Pb3Si7 (space group I-4m2), on the lattice of Sn3Si7; DFT (PBEsol); electronic density of states near the Fermi level (within about 0.2 eV): 0.217 states/eV per atom
iron oxide Fe2O3 (space group R-3c), -1% biaxial strain in the (0001) plane; revPBE; electronic density of states near the Fermi level (within about 0.2 eV): 0.792 states/eV per atom; spin polarization around the Fermi energy: -98.78 %; maximum local spin moment: 0.868 Bohr magnetons [experiment: unstrained Fe2O3 (α, R-3c): ordered moment = 4.9 μB (for Fe)]
PX-phase PbTiO3, -1.5% biaxial strain in the (110) plane; DFT (r2SCAN); theoretical E_g: 2.82 eV
ordered Hf0.25Ti0.75O2 (space group C222); DFT (r2SCAN); CBM effective mass: 0.73 m₀
copper tin oxide CuSn3O4 (space group P4mm); rev-vdW-DF2; electronic density of states near the Fermi level (within about 0.2 eV): 0.216 states/eV per atom
lead manganese telluride PbMnTe2 (space group C2/m); DFT (LDA); maximum local spin moment: 4.582 Bohr magnetons
zirconium titanium niobium nitride ZrTiNbN3 (space group I4mm), +0.5% biaxial strain in the (001) plane; DFT (PBE); electronic density of states near the Fermi level (within about 0.2 eV): 0.444 states/eV per atom; strain-induced change in total energy: 1.000 meV atom⁻¹; mean in-plane stress (negative in compression): 3.121 GPa
HfNbGe2 (space group R-3m); PET-OMat-S (machine-learned potential); lowest zone-centre optic mode frequency (negative when imaginary): 116.0 cm^-1